Simulation summary

formula; system; method; remark; kinetic energy of the reflected Ar [eV]; share of its energy that the reflected Ar keeps [%]; exit angle of the reflected Ar (from the normal) [degrees]; scattering angle of the reflected Ar (from its incident direction) [degrees]
Si(110), with one H on each top Si atom; one impact of a neutral 25 eV Ar atom, incident along the normal, aimed at a point 0.1 Å from the highest Si atom, on a line that passes 0.91 Å from H 1.2 Å above the top and 0.10 Å from Si at the top, slab at 0 K; r²SCAN molecular dynamics; "not checked against measurements; one trajectory, not a mean"; 0.79; 3.2; 22; 158